## Nb2WCrN2 (space group P4mm), neutral Nb vacancy (site 2 of 2), 24-atom cell, from the pure elements
PET-OMAD-S (machine-learned potential) results
defect formation energy: 3.08 eV

## GeBiSb3Te7 (space group P3m1), neutral Sb vacancy (site 2 of 3), 36-atom cell, from the pure elements
rev-vdW-DF2 results
remark: doubtful
defect formation energy: 1.76 eV

## MoVS$_{2}$Se$_{2}$ (space group P3m1), neutral $\mathrm{v_{S}}$ defect (next to 3 Mo), 24-atom supercell, referenced to the pure elements
SevenNet-0 (machine-learned potential) results
remark: doubtful: it includes the strain energy of another functional's geometry
defect formation energy: 2.38 eV

## indium gallium aluminum antimonide InGaAlSb$_{3}$ (space group P3m1), neutral $\mathrm{V_{Al}}$ defect, 24-atom supercell, referenced to the pure elements
PBE+D4 results
defect formation energy: 1.62 eV